DFT results

Pb3Si5 (P3m1), under +4.5% shear between [11-20] and [1-100]; rev-vdW-DF2; DOS within ~0.2 eV of E_F: 0.265 states/eV per atom; strain energy: 4.182 meV atom⁻¹; σ_shear: 0.976 GPa
ordered In0.5Ga0.5Se, isolated sheet, +1.5% in-plane biaxial strain; DFT-PBE; conduction-band effective mass: 0.16 m_e